* Mo(110)-(2×1)-O (0.5 ML, threefold hollow sites), reaction Ru(EtCp)2 → C14H17Ru* + H* (by C-H scission, with the H going to the surface's O; Ru(EtCp)2 = bis(ethylcyclopentadienyl)ruthenium), cell footprint 1.12 nm², gas pressure set to 10 Pa: transition-state theory on optB88-vdW//r²SCAN+rVV10 (remark: r2SCAN+rVV10 missed its lab check on sticking probabilities; crowded by its periodic images; the product can fall back, so it assumes a further step that takes 1 s; with estimated vibrations) log10 of net reaction events per site per second at 150 °C, disregarding competing reactions -3.6, log10 of net reaction events per site per second at 250 °C, disregarding competing reactions -5.5, log10 of net reaction events per site per second at 350 °C, disregarding competing reactions -6.9, log10 of net reaction events per site per second at 450 °C, disregarding competing reactions -7.9
* amorphous HfO2 with 6.7 OH per nm², reaction O-H* + HfCp(OMe)3 → O-Hf(C5H5)(OMe)2* + MeOH (HfCp(OMe)3 = (cyclopentadienyl)trimethoxohafnium) at a full inhibitor layer of acetic acid (bound by AcOH + OH* → C2H3O2* + H2O; 6.7 per nm²), less one molecule per cell,, 1.19 nm² cell, gas at 10 Pa: transition-state theory on optB88-vdW//r²SCAN+rVV10 (remark: not checked against measurements; a spectator ligand has slipped on or left its metal; an unconfirmed saddle; one patch of a glass that a learned potential made; other bonds change too; with estimated vibrations) log10 of net reaction events per site per second at 150 °C, disregarding competing reactions -4.3, log10 of net reaction events per site per second at 250 °C, disregarding competing reactions -4.9, log10 of net reaction events per site per second at 350 °C, disregarding competing reactions -5.3
* clean tungsten (110) surface, reaction [C4H9S]* + Mo(PhEt)2 → [C4H9S]Mo(PhEt)* + PhEt (Mo(PhEt)2 = bis(ethylbenzene)molybdenum) at a full inhibitor layer of butanethiol (bound by BuSH → C4H9S* + ½ H2; 6.1 per nm²), less one molecule per cell,, cell footprint 1.48 nm², gas pressure set to 10 Pa: transition-state theory on r²SCAN+rVV10 (remark: not checked against measurements; a structure isn't fully relaxed; from a constrained structure, not a true saddle; the final products' energy is unknown; the reference layer relaxed to a lower form; with estimated vibrations) log10 of net reaction events per site per second at 150 °C, disregarding competing reactions -57.7, log10 of net reaction events per site per second at 250 °C, disregarding competing reactions -47.2, log10 of net reaction events per site per second at 350 °C, disregarding competing reactions -40.1
* β-Si3N4(0001) with 6.0 Si-H and 6.0 NH per nm², reaction Si-H* + Ru(dmbd)(CO)3 → Si-Ru(CO)3(dmbd·H)* (Ru(dmbd)(CO)3 = tricarbonyl(2,3-dimethylbutadiene)ruthenium), 1.50 nm² cell, gas at 10 Pa: transition-state theory on ωB97M-V//r²SCAN+rVV10 (remark: r2SCAN+rVV10 missed its lab check on sticking probabilities; the product can fall back, so it assumes a further step that takes 1 s; with estimated vibrations) log10 of net reaction events per site per second at 150 °C, disregarding competing reactions -20.3, log10 of net reaction events per site per second at 250 °C, disregarding competing reactions -19.1, log10 of net reaction events per site per second at 350 °C, disregarding competing reactions -18.3, log10 of net reaction events per site per second at 450 °C, disregarding competing reactions -17.6
* amorphous SiO2 film surface with an areal OH density of 4.1/nm², reaction [C6H5O]* + MoCl5 → Cl* + [C6H5O]MoCl4 at a full inhibitor layer of phenol (bound by phenol + OH* → C6H5O* + H2O; 4.1 per nm²), cell footprint 1.45 nm², gas pressure set to 10 Pa: transition-state theory on rev-vdW-DF2//r²SCAN+rVV10 (remark: not checked against measurements; one patch of a glass that a learned potential made; the slab has a lower form; with estimated vibrations) log10 of net reaction events per site per second at 250 °C, disregarding competing reactions -21.8, log10 of net reaction events per site per second at 400 °C, disregarding competing reactions -17.1, log10 of net reaction events per site per second at 550 °C, disregarding competing reactions -14.0
* amorphous MoO3 with 4.1 OH per nm² (a model of molybdenum's native oxide), carrying the product of O-H* + MoO2(acac)2 → O-MoO2(acac)* + Hacac, reaction MoO2(acac)* + H2 → (MoO2(acac)·H2)* (with its H-H bond parted), cell footprint 1.46 nm², gas pressure set to 10 Pa: transition-state theory on optB88-vdW//r²SCAN+rVV10 (remark: not checked against measurements; from a constrained structure, not a true saddle; one patch of a glass that a learned potential made; the precursor's own reaction is doubtful; with estimated vibrations) log10 of net reaction events per site per second at 150 °C, disregarding competing reactions -17.4, log10 of net reaction events per site per second at 250 °C, disregarding competing reactions -13.4, log10 of net reaction events per site per second at 350 °C, disregarding competing reactions -11.5, log10 of net reaction events per site per second at 450 °C, disregarding competing reactions -11.3
* clean copper (110) surface, reaction Ru(tmm)(CO)3 → Ru(CO)3* + tmm* (Ru(tmm)(CO)3 = tricarbonyl(trimethylenemethane)ruthenium) at a full inhibitor layer of (dimethylamino)trimethylsilane (bound by SiMe3(NMe2) → SiC5H14N* + ½ H2; 1.9 per nm²), less one molecule per cell,, cell footprint 1.08 nm², gas pressure set to 10 Pa: transition-state theory on rev-vdW-DF2//r²SCAN+rVV10 (remark: not checked against measurements; from a constrained structure, not a true saddle; the product can fall back, so it assumes a further step that takes 1 s; with estimated vibrations) log10 of net reaction events per site per second at 150 °C, disregarding competing reactions 2.8, log10 of net reaction events per site per second at 250 °C, disregarding competing reactions 2.6, log10 of net reaction events per site per second at 350 °C, disregarding competing reactions 0.4
* clean ruthenium (0001) surface, reaction Ru(acac)3 → C15H20O6Ru* + H* (by C-H scission; Ru(acac)3 = tris(acetylacetonato)ruthenium) at a full inhibitor layer of acetic acid (bound by AcOH → C2H3O2* + ½ H2; 7.6 per nm²), cell footprint 1.57 nm², gas pressure set to 10 Pa: transition-state theory on rev-vdW-DF2//r²SCAN+rVV10 (remark: not checked against measurements; a higher saddle may lie on the way; a product has no bond to the surface, and might desorb; assumes that the H is carried off; the inhibitors move aside, over an unknown barrier; with estimated vibrations) log10 of net reaction events per site per second at 150 °C, disregarding competing reactions -32.2, log10 of net reaction events per site per second at 250 °C, disregarding competing reactions -27.3, log10 of net reaction events per site per second at 350 °C, disregarding competing reactions -24.0
* bare TiN(100), reaction Ru(EtCp)(NC4H4) → Ru(EtCp)* + NC4H4* (Ru(EtCp)(NC4H4) = (ethylcyclopentadienyl)(pyrrolyl)ruthenium) at a full inhibitor layer of butanethiol (bound by BuSH → C4H9S* + ½ H2; 5.6 per nm²), 1.78 nm² cell, gas at 10 Pa: transition-state theory on rev-vdW-DF2//r²SCAN+rVV10 (remark: not checked against measurements; from a constrained structure, not a true saddle; its electronic state is in doubt; the final products' energy is unknown; the inhibitors move aside, over an unknown barrier; the reference layer relaxed to a lower form; with estimated vibrations) log10 of net reaction events per site per second at 150 °C, disregarding competing reactions -82.0, log10 of net reaction events per site per second at 250 °C, disregarding competing reactions -66.6, log10 of net reaction events per site per second at 350 °C, disregarding competing reactions -56.1
* amorphous InGaZnO4 film surface with an areal OH density of 6.9/nm², reaction O-H* + Ru(dmbd)(CO)3 → O-Ru(CO)3(dmbd·H)* (Ru(dmbd)(CO)3 = tricarbonyl(2,3-dimethylbutadiene)ruthenium), cell footprint 1.16 nm², gas pressure set to 10 Pa: transition-state theory on r²SCAN+rVV10 (remark: this method missed its lab check on sticking probabilities; a lower path may exist; one patch of a glass that a learned potential made; the product can fall back, so it assumes a further step that takes 1 s; the slab has a lower form; with estimated vibrations) log10 of net reaction events per site per second at 150 °C, disregarding competing reactions -18.1, log10 of net reaction events per site per second at 250 °C, disregarding competing reactions -17.6, log10 of net reaction events per site per second at 350 °C, disregarding competing reactions -17.3, log10 of net reaction events per site per second at 450 °C, disregarding competing reactions -17.0
* amorphous Al2O3 with 7.2 OH per nm², reaction O-[C3H9Si]* + InMe3 → O-InMe2* + [C3H9Si]Me (InMe3 = trimethylindium) at a full inhibitor layer of (dimethylamino)trimethylsilane (bound by SiMe3(NMe2) + H* → SiC3H9* + C2H7N; 2.7 per nm²), 1.11 nm² cell, gas at 10 Pa: transition-state theory on optB88-vdW//r²SCAN+rVV10 (remark: not checked against measurements; one patch of a glass that a learned potential made; the slab has a lower form; with estimated vibrations) log10 of net reaction events per site per second at 150 °C, disregarding competing reactions -15.1, log10 of net reaction events per site per second at 250 °C, disregarding competing reactions -12.4, log10 of net reaction events per site per second at 350 °C, disregarding competing reactions -10.5
* Si(100)-(2×1), with one H on each dimer atom, carrying the product of Si-H* + Ru(tmm)(CO)3 → Si-Ru(CO)3(tmm·H)*, reaction Ru(CO)3(tmm·H)* + H2 → RuH(CO)3* + tmm·H2, cell footprint 1.18 nm², gas pressure set to 10 Pa: transition-state theory on optB88-vdW//r²SCAN+rVV10 (remark: not checked against measurements; the precursor's own reaction is doubtful) log10 of net reaction events per site per second at 150 °C, disregarding competing reactions -11.0, log10 of net reaction events per site per second at 250 °C, disregarding competing reactions -8.2, log10 of net reaction events per site per second at 350 °C, disregarding competing reactions -6.3, log10 of net reaction events per site per second at 450 °C, disregarding competing reactions -5.0